When a ferroelectric o-phase (Pca21) HfO2 (001) layer between two grounded W (110) contacts (8 cation planes thick, bcc W strained to fit the film, abrupt single-domain model, polarization counted from cubic fluorite, with 1/2 O added for each outermost cation at its top interface, polarized toward the top interface) is calculated with r2SCAN+rVV10 (remark: not checked against measurements), the zero-field out-of-plane polarisation of the structure at the film centre, referenced to the cubic fluorite phase is 57.0 μC/cm², the electric flux density D at mid-thickness of the film is 57.7 μC/cm², the out-of-plane strain at the film center relative to bulk with the same in-plane lattice parameters is -0.1 % and the mean cation–anion relative polar displacement along the plane normal in the bulk is 0.29 angstrom.
When an MFM capacitor at 0 V (ferroelectric: tetragonal P4mm PbTiO3 (001), both electrodes: Pt (001)) (17 cation planes thick, ending in TiO2, fcc Pt strained to fit the film, abrupt single-domain model, with Al in place of all the outermost cations at its top interface, polarized toward the top interface, reached by spontaneous reversal from the opposite polarity) is calculated with r2SCAN+rVV10 (remark: not checked against measurements; carriers spilled into the film in r2SCAN+rVV10, so barriers and fields reflect a pinned band edge, not the interface), the polarization perpendicular to the film for the geometry of its central layers, taken at zero electric field is 76.8 μC/cm² and the electric flux density D at mid-thickness of the film is 75.3 μC/cm².